First-principles data

When Pb2ZnSSe2 (Imm2) is calculated with r²SCAN, the calculated bandgap energy is 1.19 eV.
We ran mBEEF on AgBiO2 (R-3m, no. 166) and found that its calculated minimum direct band gap is 2.382 eV.
We ran SevenNet-0 (machine-learned potential) on Nb11Ru (Immm, no. 71) and found that its isotropic shear modulus μ (Hill approximation) is 7.50 GPa, its Young's modulus (Voigt–Reuss–Hill average) is 22.17 GPa, its isotropic Poisson ratio (VRH) is 0.478, its longitudinal wave velocity of the polycrystalline aggregate is 4.571 km/s, its aggregate shear-wave velocity V_S is 0.929 km/s and its Θ_D (elastic) is 120.9 K.
We ran HSE12s on ordered NbAs0.25P0.75 (C2, no. 5) ((001)-plane biaxial strain: -1.5%) and found that its cell volume per atom is 15.6 Å^3/atom.
When ordered In0.75Al0.25Sb (I-42m, no. 121) is calculated with DFT-LDA, the calculated minimum direct band gap is 0.175 eV.
We ran r2SCAN+rVV10 on BaVF6 (R-3m) (remark: doubtful) and found that its m_h* (harmonic average over directions) is 7.990 m₀.
We ran DFT-LDA on IrNi2Ge4 (R-3m) and found that its cell volume per atom is 14.8 Å^3/atom.
When ordered GaSe0.75S0.25 (P63mc, no. 186) is calculated with revTPSS (remark: doubtful: it includes the strain energy of another functional's geometry), the heat of formation is -0.58 eV atom⁻¹.
When TiMoCN (Pmm2) is calculated with GGA-PBEsol, the bulk resistivity at room temperature is 39.2 μΩ·cm.
We ran OFR2 on RbK2Cu3As2 (R-3m) and found that its cell volume per atom is 24.3 Å^3/atom.
When YCuGa5 (P4/mmm) is calculated with mBEEF, the mean density of states in a window of roughly ±0.2 eV centred on E_F is 0.368 states/eV per atom.
We ran r²SCAN on Ga5AlN6 (P3m1, no. 156) and found that its static relative permittivity is 9.5.